compound, symmetry, method, net magnetic moment [μB per atom]
Fe2CoNi2, "R-3m, No. 166", BEEF-vdW, 1.61
RhCo3Pt, "R3m, No. 160", PBEsol, 1.18